First-principles data

At the r²SCAN level, AlTaO₄ (aluminum orthotantalate) in I4₁/a, no. 88 shows a mean Al on-site force constant of 371 N/m, a mean Ta on-site force constant of 502 N/m and a mean O on-site force constant of 292 N/m.
According to r²SCAN, CaCu₂Ge₂ in I4/mmm, no. 139 has a mean Ca on-site force constant of 71 N/m, a mean Cu on-site force constant of 82 N/m and a mean Ge on-site force constant of 136 N/m.
According to r²SCAN, ε-NiIn in P6/mmm has a mean Ni on-site force constant of 125 N/m and a mean In on-site force constant of 122 N/m.
At the r²SCAN level, RhSi2O(PO4)3 in P321 shows a mean Rh on-site force constant of 538 N/m, a mean Si on-site force constant of 776 N/m, a mean P on-site force constant of 1021 N/m and a mean O on-site force constant of 414 N/m.